| crystal | symmetry | system | theory | remark | result |
|---|---|---|---|---|---|
| a shorted capacitor of polar (Pca21) Hf0.5Zr0.5O2 (001) between RuAl(110) electrodes | - | 8 cation planes thick, ordered alloy, CsCl-type RuAl strained to fit the film, abrupt single-domain model, polarization counted from cubic fluorite, with 1/2 H added for each outermost cation at its top interface, polarized away from the top interface, planes counted from the interface that the polarization points away from | r2SCAN+rVV10 | not checked against measurements | out-of-plane polar cation-anion offset in cation plane 2 0.28 Å; out-of-plane polar cation-anion offset in cation plane 3 0.30 Å; out-of-plane polar cation-anion offset in cation plane 4 0.30 Å; out-of-plane polar cation-anion offset in cation plane 5 0.30 Å; out-of-plane polar cation-anion offset in cation plane 6 0.30 Å; out-of-plane polar cation-anion offset in cation plane 7 0.31 Å |
| initially bare α-Al2O3(1-102), after adsorbing 6.6 HBr per nm² | - | 1.22 nm² cell | rev-vdW-DF2//r2SCAN+rVV10 | a rebuilt layer, which a real surface needn't reach | shift of the vacuum level from the unmodified surface (against the potential deep in the slab) 1.68 eV |
| Fe_3/ML-MoSe2 (ML = monolayer) | - | lowest form found, unreacted with the surface | GGA-PBEsol | the same calculation in r2SCAN+rVV10 missed its lab check; rests on an intact structure that is metastable against reacting with the surface | binding energy per atom against isolated adatoms (positive if bound) 0.59 eV; energy to detach one atom as an isolated adatom 1.50 eV; energy per atom relative to the bulk metal 2.66 eV; binding energy per atom against free atoms (positive if bound) 2.99 eV |
| (110) ZnF2 | - | reaction Zn* + F* + H2O(g) → Zn(OH)* + HF(g) at a top Zn atom (originally bonded to 5 F), 1.65 nm² cell | r2SCAN+rVV10 | not checked against measurements | reaction energy of the ligand's uptake 0.05 eV |
| orthorhombic antimony trisulfide | - | substitutional Pd impurity at the Sb site (PdSb), on the 4c site with 5 S neighbours at a mean 2.70 Å, with the pure elements as reservoirs | r2SCAN+rVV10 with HSE06 band edges | not checked against measurements | formation energy with Fermi level in mid gap 0.82 eV; most stable charge with Fermi level in mid gap -1 e |
| Ge(110) terminated with one F per outermost Ge atom | - | etch step (*Ge)(*GeF)GeF2 + Cl(g) → (*Ge)GeClF2 + *GeF• (Cl• breaking the Ge-Ge chain bond; once the site has reacted with 1 F2), 1.36 nm² cell | r2SCAN+rVV10 | - | length of the new Ge-Cl bond in the product 2.13 Å |
| uncoated rutile-phase GeO2(110) | - | ordered monolayer of the amine C6H7N (R-NH2 → RNH2*, R = phenyl), 3.74 molecules per nm², 2 per cell | BEEF-vdW on rev-vdW-DF2 geometries | this kind of calculation missed its lab check; sensitive to the slab's thickness; such changes were mostly too negative; not every molecule is bonded to the surface | change in work function on coating (the step in the vacuum level, with no band bending) -2.84 eV |
| reaction Ru(CH3)Cp(CO)2* → Ru(cyclo[CCHCHCHCH])(CH3)(CO)2* + H* on Ru(0001) precovered with 10.1 O per nm² | - | 1.59 nm² cell | harmonic transition-state theory on RPBE//rev-vdW-DF2 | any barrier to entering the layer is left out; may be too fast, as any rise to the separated fragments isn't counted | log10 of the reaction probability per collision from the gas (300 °C, if the layer doesn't block it) -20.4 |
| indium gallium oxide (amorphous, 3 In per 1 Ga) | - | In atom (bonded to 6 O; 2.93 Å from the defect) at interstitial H (charge -1; as a hydroxyl; nearest metals In at 2.3 Å, In at 2.4 Å, In at 2.7 Å, In at 2.9 Å and In at 2.9 Å) | LAK on r2SCAN geometries | such values missed their lab check, which had only other elements; a learned potential made the glass; metals trap two of the electrons, and in HSE06 such forms are almost never as stable as charge +1 | quadrupole coupling C_Q of ¹¹⁵In 228 MHz |
| deposition of one formula unit of solid RuAl from one RuF5(g) and 4/3 Al(CH3)3(g), releasing 1/3 AlF3(g) and 4 CH3F(g) | - | - | rev-vdW-DF2 | this method missed its lab check, putting depositions too far uphill | electronic reaction energy -5.13 eV; reaction free energy with each gas at 1 bar (200 °C) -5.77 eV; reaction free energy with each gas at 1 bar (300 °C) -5.93 eV; reaction free energy with each gas at 1 bar (400 °C) -6.08 eV |
| Al(CH3)3_ads + MoF6_ads → Al(CH3)3F_ads + MoF5_ads over Mo(111) | - | - | harmonic transition-state theory on RPBE//rev-vdW-DF2 | the path may rise further; a lower minimum lies just before the saddle; only an estimate, as no saddle converged; further bonds break past the saddle | log10 of the forward rate constant in s⁻¹ (200 °C, per site at unit coverages) 6.8; log10 of the forward rate constant in s⁻¹ (300 °C, per site at unit coverages) 7.5; log10 of the forward rate constant in s⁻¹ (400 °C, per site at unit coverages) 8.0 |
| amorphous phase of In-Ga-Zn-O with 1:1:4 cation stoichiometry | - | Ga atom (bonded to 4 O at 1.84 to 1.92 Å), defect-free, quenched sample 5 | LAK on r2SCAN geometries | such values missed their lab check; a learned potential made the glass | quadrupole coupling C_Q of ⁷¹Ga -14.5 MHz |
| reaction Rh(C2H4)2(acac)* → Rh(CH3C(O)CHC(CH2)O)(C2H4)2* + H* on Rh(111) precovered with 10.2 H per nm² | - | 1.57 nm² cell, acac: acetylacetonate | harmonic transition-state theory on RPBE//rev-vdW-DF2 | any barrier to entering the layer is left out; may be too fast, as any rise to the separated fragments isn't counted | log10 of the reaction probability per collision from the gas (300 °C, if the layer doesn't block it) -19.2 |
| gaseous Hf(O)H | - | name: hydridooxohafnium | binary-encounter-Bethe (BEB) theory on G0W0 levels//ωB97X-D3(BJ) | not checked against measurements | peak total electron-impact ionization cross section 7.56 Å²; electron energy at the peak of the ionization cross section 67 eV |
| hexagonal La2O3 | P-3m1 | Fe on La's site, net spin 4 μB at charge -1 and 3 μB at charge -2 | r²SCAN | it has rearranged away from the named sites; such values missed their lab check | relaxation energy (charge -1, from the geometry of charge -2) 1.61 eV |
| Cu_6 on clean IrO2(110) | - | lowest form found, unreacted with the surface | GGA-PBEsol | the same calculation in r2SCAN+rVV10 missed its lab check; the thin slab distorts | energy per atom relative to the bulk metal 0.43 eV; binding energy per atom against free atoms (positive if bound) 3.65 eV; energy to split into adsorbed clusters of 4 and 2 atoms 0.00 eV; energy to split into adsorbed clusters of 3 and 3 atoms 0.72 eV |
| monoclinic hafnium oxide | - | pair made of a substitutional C impurity at the O site and a substitutional Ca impurity at the Hf site (CO–CaHf), charge -1, spin 1/2, on the O site with 3 Hf at a mean 2.08 Å, about C1 symmetry, nucleus: C with 1 O at 1.47 Å and 2 Hf at 2.14 to 2.22 Å, part of the defect and with the most spin | HSE | - | isotropic ¹³C hyperfine coupling a 80.8 MHz; axial ¹³C hyperfine coupling b (A∥ = a + 2b) 64.1 MHz; net spin on the atom (in its Voronoi cell) 0.718 electrons; net s spin on the atom (in its PAW sphere) 0.023 electrons; net p spin on the atom (in its PAW sphere) 0.345 electrons |
| α-cristobalite SiO2(101) with 4.9 NH2 per nm² | - | band of the rock of NH2 bonded to Hf and Si (one mode per cell) at the reacting site after the step N-H* + Hf(NEtMe)4 → N-Hf(NEtMe)3* + HNEtMe, 1.6 nm² cell | r2SCAN+rVV10 | not checked against measurements; one of several forms of this termination; the product may have lower forms; less sure, as it couples to atoms that were held | infrared intensity (per cell, field normal to the surface) 2.2 km/mol |
| baddeleyite (zirconia) | - | substitutional Fe impurity at the Zr site (FeZr), charge -1, 5 unpaired electrons | r2SCAN + T-matrix | not checked against measurements; the defect's scattering is probably a little low; a charged defect's resonance can depend on the cell's size; leaves out scattering by the defect's spin or reorientation; the host's anharmonic force constants fit less well than usual | lowest resonant phonon-scattering frequency (sharp or broad, from the scattering phase shifts) 6.6 THz |
| HfZrO4 (HZO) | Pc | pair made of a substitutional Y impurity at the Zr site and a substitutional Y impurity at the Zr site (YZr–YZr), polar orthorhombic phase, Hf and Zr in alternate (001) planes, charge -1, spin 1/2, about C1 symmetry, nucleus: Hf with 7 O at 2.09 to 2.25 Å, 2.1 Å from the atom with the most spin | HSE | this charge is never the stable one | net spin on the atom (in its Voronoi cell) -0.011 electrons; net s spin on the atom (in its PAW sphere) -0.001 electrons; net p spin on the atom (in its PAW sphere) -0.001 electrons; net d spin on the atom (in its PAW sphere) -0.012 electrons |
| the reaction SiHF2* → SiHF* + F* on Si-terminated ZrSi2(021) (axes c < a < b) | - | - | optB88-vdW//rev-vdW-DF2 | not checked against measurements | reaction energy (each species adsorbed separately) 0.04 eV |
| reaction Cu(hfac)(cod)(g) + 1/2 HCOOH(g) → Cu(s) + Hhfac(g) + cod(g) + 1/2 CO2(g) | - | Hhfac: hexafluoroacetylacetone (enol), cod: 1,5-cyclooctadiene, hfac: hexafluoroacetylacetonate | optB88-vdW//rev-vdW-DF2 | this method missed its lab check, putting depositions too far uphill | electronic reaction energy 0.09 eV; reaction free energy with each gas at 1 bar (200 °C) -0.74 eV; reaction free energy with each gas at 1 bar (300 °C) -0.91 eV; reaction free energy with each gas at 1 bar (400 °C) -1.06 eV |
| a-Ta2O5 (4.7 OH/nm²) | - | Cl atom (no bond to the surface; accepting 3 H bonds from O) of reacted SiMe3Cl (split into C3H9Si (on O) and Cl (with no bond to the surface)), coverage 0.79 per nm² | HSE06 ΔSCF on r2SCAN+rVV10 geometries | its lab check passed, but had no case like this; one small patch, and a learned potential made the glass; the surface is metastable, as it has a lower form; other products may be lower | core-level Cl 2p3/2 binding energy (from the vacuum level of the adsorbate-free surface, calibrated to one measured line) 201.99 eV |
| indium zinc oxide (amorphous, 1 In per 3 Zn) | - | O atom (bonded to 1 In and 3 Zn; 3.01 Å from the defect) at an O vacancy holding two H (charge 0; as two H on metals; the missing O was bonded to 4 Zn; nearest metals Zn at 1.7 Å, Zn at 2.0 Å, Zn at 2.5 Å, Zn at 3.1 Å and Zn at 3.4 Å) | HSE06 on r2SCAN geometries | such values missed their lab check; a learned potential made the glass; includes a lasting rearrangement of the glass | quadrupole coupling C_Q of ¹⁷O -2.99 MHz |
| orthorhombic (Pca2_1) ZrO2(001) ferroelectric capacitor with W(110) electrodes at zero bias | - | 8 cation planes thick, bcc W strained to fit the film, abrupt single-domain model, polarization counted from cubic fluorite, with 1/2 O removed and 1/2 N added for each outermost cation at its top interface, polarized away from the top interface | r2SCAN+rVV10 | not checked against measurements | out-of-plane zero-field polarization of the structure in the film's middle (counted from cubic fluorite) 58.5 μC/cm²; electric displacement field in the film's middle 59.7 μC/cm²; out-of-plane strain in the film's middle (relative to the bulk at the same in-plane lattice) -0.3 %; mean out-of-plane polar cation-anion offset in the bulk 0.29 Å |
| gas-phase oxidative addition Ru(Me-amd)2(CO) + SiH2Cl2 → Ru(Me-amd)2(SiH2Cl)Cl(CO) | - | Me-amd: N,N'-dimethylacetamidinate | ωB97X-D3(BJ) | - | activation entropy at 298 K and 1 bar (from separated reactants, singlet path) -214.2 J/(mol K); zero-point contribution to the activation enthalpy (from separated reactants, singlet path) 10.2 kJ/mol |
| amorphous phase of In-Ga-Zn-O with 4:1:1 cation stoichiometry | - | O atom (bonded to 2 In, 1 Ga and 1 Zn; 3.23 Å from the defect) at an O vacancy (charge 0; the missing O was bonded to 2 In and 1 Ga; nearest metals In at 1.3 Å, In at 1.9 Å, Ga at 2.6 Å, Zn at 3.1 Å and In at 3.9 Å) | r²SCAN | such values missed their lab check; a learned potential made the glass | quadrupole coupling C_Q of ¹⁷O 2.70 MHz; field-gradient asymmetry η 0.78 |
| single-atom Al adsorbate on free-standing puckered GeS monolayer | - | - | r2SCAN+rVV10+SOC | the same atoms are lower as another defect; such values missed their lab check | transition level above valence band (+1/0) 1.21 eV; transition level below conduction band (+1/0) 0.75 eV; transition level relative to the vacuum level (+1/0) -4.12 eV; transition level above valence band (0/-1) 1.45 eV; transition level below conduction band (0/-1) 0.51 eV; transition level relative to the vacuum level (0/-1) -3.89 eV |
| the aqueous cleavage of the Si-O bond of Si(OH)2F-OSiH3 (a cluster model of SiO2) by HF2⁻ | - | 6 further explicit waters, etchant at 1 mol/L, associative path | ωB97M-V/SMD//B3LYP-D4 | this method missed its lab check; in ωB97M-V/SMD it lies below a neighboring minimum, so is no barrier from that side | Gibbs energy of the second transition state relative to the separated reactants (H transfer, 25 °C) 26.5 kJ/mol |
| the reaction Al(EtCp)Cl* → Al(EtCp)* + Cl* on Al-terminated Ni2Al3(10-11) | - | - | rev-vdW-DF2 | this method puts whole depositions too far uphill | reaction energy (each species adsorbed separately) -0.25 eV |
| amorphous phase of In-Ga-Zn-O with 2:1:3 cation stoichiometry | - | In atom (with a share of the trapped electrons; neighbours O at 2.07, 2.11, 2.21 and 2.64 Å; nearest metal In at 2.74 Å; 3.52 Å from the defect) at interstitial H (charge -1; as a hydroxyl; nearest metals Zn at 2.4 Å, Zn at 2.5 Å, Ga at 2.5 Å, In at 2.8 Å and Ga at 3.0 Å) | r²SCAN | not checked against measurements; a learned potential made the glass; metals trap two of the electrons, and in HSE06 such forms are almost never as stable as charge +1; includes a lasting rearrangement of the glass; without the cell's charged background, about 0.2 eV higher per unit of positive charge; with the core hole its sign may differ | initial-state In 1s binding-energy shift (relative to its element's mean in the defect-free film) 0.42 eV; initial-state In 1s binding-energy shift (relative to the same atom without the defect) 0.26 eV |
| beta-gallium oxide | C2/m | substitutional Pd impurity at the Ga site (PdGa), charge -1, spin 1, on the Ga site with 6 O at a mean 2.00 Å, about Cs symmetry, nucleus: Ga with 4 O at 1.79 to 1.87 Å, 3.4 Å from the atom with the most spin, mean of 2 alike | PBEsol on HSE06 geometries | - | quadrupole coupling eQVzz/h of ⁶⁹Ga 21.7 MHz; net spin on the atom (in its Voronoi cell) 0.006 electrons |